| formula | case | functional | remark | minimum segregation energy over all sites, relative to the most stable bulk W site (negative if bound) [eV] |
|---|---|---|---|---|
| intergranular Si in bcc W (Σ19 (116)[1-10] symmetric tilt boundary) | 1.62 solute atoms per nm² | RPBE | the same calculation in r2SCAN missed its lab check | -2.05 |